First-principles data

Q: What does PBEsol give for Sc2HfCu (space group P4/mmm)?
A: The wavenumber of the lowest-lying optical phonon at the Brillouin zone centre (negative if imaginary) is 105.7 cm^-1.